Calculated properties

Task: estimate the HSE result for Mg_Si in beta-Si3N4 in P6_3/m (net spin 2 μB at charge 0 and 1 μB at charge -1) (remark: such energies were too low in their lab check).
Answer: vertical emission energy for radiative capture of an electron by the defect in charge state 0 4.43 eV and vertical excitation energy from the VBM to the defect level, initial charge state 0 1.34 eV

Q: What does r²SCAN give for polar orthorhombic (Pca21) HfO2 with Zr on 75% of the cation sites (stress-free, one quasi-random Zr24Hf8O64 cell, single domain, axis 1 the long one and 3 along the polarization as counted from fluorite) (remark: not checked against measurements)?
A: The elastic stiffness C11 is 365 GPa, the elastic stiffness C22 is 395 GPa, the elastic stiffness C33 is 388 GPa, the elastic stiffness C23 is 128 GPa, the elastic stiffness C13 is 105 GPa and the elastic stiffness C12 is 140 GPa.

Task: estimate the scalar-relativistic r2SCAN result for a two-atom system of uncharged Cd and Sn in free space (lowest electronic state found, the interaction energy over the bare nuclei's repulsion) (remark: not checked against measurements).
Answer: screening function at r = 0.35 Å 0.0917, screening function at r = 0.4 Å 0.0726, screening function at r = 0.45 Å 0.0592, screening function at r = 0.5 Å 0.0491, screening function at r = 0.6 Å 0.0335 and screening function at r = 0.7 Å 0.0225

Q: What does PBE0-D3(BJ) give for the gas-phase reaction Ti(NMe2)3(NEt2) → TiH(NMe2)3 + EtN=CHMe (remark: not checked against measurements)?
A: The one-step activation enthalpy at 298 K is 186.3 kJ/mol and the ΔS‡ (298 K, 1 bar), one step is -19 J/(mol K).